Calculated properties

According to r²SCAN+rVV10, monoclinic C10H13N5O4 (No. 4) has an energy of formation of -0.3 eV/atom.
According to r²SCAN+rVV10, La3RuTe (Pnma) has an energy of formation of -0.9 eV/atom.
According to r²SCAN+U, monoclinic CrLiF4 (No. 14) has an energy of formation of -3.1 eV/atom.
According to r²SCAN, trigonal Mn8NbTa3 (No. 156) has an energy of formation of -0.1 eV/atom.
According to r²SCAN, tetragonal GaFe5Nb2B2 (No. 127) has an energy of formation of -0.2 eV/atom.
At the r²SCAN+U level, La3UO7 (Cmcm) shows an energy of formation of -3.8 eV/atom.
According to r²SCAN+rVV10, triclinic C16H14N4NiO6S4 (No. 2) has an energy of formation of -0.3 eV/atom.
According to r²SCAN+rVV10, (NH4)2ReCl6 (Fm-3m) has an energy of formation of -0.8 eV/atom. In experiments on it, the formation enthalpy is -1056 kJ/mol.
According to r²SCAN+U, orthorhombic TiSrCsF6 (No. 74) has an energy of formation of -3.7 eV/atom.
According to r²SCAN, monoclinic Au4RhSc (No. 12) has an energy of formation of -0.4 eV/atom.
According to r²SCAN, tetragonal SnHfSc (No. 129) has an energy of formation of -0.6 eV/atom.
According to r²SCAN+rVV10, K2CeHo2S6 (C2/m) has an energy of formation of -2.1 eV/atom.
At the r²SCAN+rVV10 level, cubic CuBiRb2Br6 (No. 225) shows an energy of formation of -1.2 eV/atom.
According to r²SCAN, triclinic Cu2BaSiSeS3 (No. 1) has an energy of formation of -1.0 eV/atom.
According to r²SCAN, monoclinic Mo5Nb (No. 12) has an energy of formation of -0.1 eV/atom.
According to r²SCAN+rVV10, monoclinic NpZn2I8 (No. 12) has an energy of formation of -0.8 eV/atom.
At the r²SCAN level, Rb5ScO4 (Pmmn) shows an energy of formation of -1.8 eV/atom.
According to r²SCAN, monoclinic Cr2Tl2AsS6 (No. 12) has an energy of formation of -0.7 eV/atom.
At the r²SCAN+rVV10 level, CuC10N2H6I4Cl2 (P-1) shows an energy of formation of 0.0 eV/atom.
According to r²SCAN+rVV10, monoclinic AuLaOSe (No. 4) has an energy of formation of -2.1 eV/atom.
At the r²SCAN level, hexagonal AlInY (No. 187) shows an energy of formation of -0.5 eV/atom.
At the r²SCAN+rVV10 level, orthorhombic AgRbS (No. 63) shows an energy of formation of -0.8 eV/atom.
At the r²SCAN+rVV10 level, orthorhombic C10H10N4O6 (No. 43) shows an energy of formation of -0.2 eV/atom.
At the r²SCAN level, hexagonal GaCoPu (No. 189) shows an energy of formation of -0.3 eV/atom.
At the r²SCAN level, tetragonal GaNiNb4 (No. 124) shows an energy of formation of -0.2 eV/atom.
At the r²SCAN level, orthorhombic AlVSc (No. 74) shows an energy of formation of -0.3 eV/atom.
At the r²SCAN level, K6CdPb8 (C2/m) shows an energy of formation of -0.3 eV/atom.
According to r²SCAN+rVV10, trigonal Mo2WTe2Se2S2 (No. 156) has an energy of formation of -0.6 eV/atom.
At the r²SCAN+rVV10 level, tetragonal C10H6Cl6HgN2 (No. 117) shows an energy of formation of -0.2 eV/atom.
According to r²SCAN, tetragonal Hf2Sc3Si4 (No. 92) has an energy of formation of -0.8 eV/atom.
At the r²SCAN level, tetragonal Mg5Y2Ca (No. 139) shows an energy of formation of -0.1 eV/atom.
According to r²SCAN, tetragonal Sn4AlAu3Ba2 (No. 115) has an energy of formation of -0.6 eV/atom.